{"formula": "Th3MoN6", "sg": "Cmc2_1", "xc": "r²SCAN shifted to the HSE06 gap", "refractive index at long wavelengths": 2.67, "electronic permittivity": 7.12, "refractive index at 589 nm": 2.82, "birefringence at long wavelengths": 0.075, "birefringence at 589 nm": 0.089, "Abbe number": 14}
{"formula": "AgZr(BO3)2", "sg": "C2/c", "xc": "DFT (r2SCAN)", "nearest neighbours (B–O) [Å]": 1.35, "nearest neighbours (Zr–O) [Å]": 2.05, "nearest neighbours (Ag–O) [Å]": 2.15}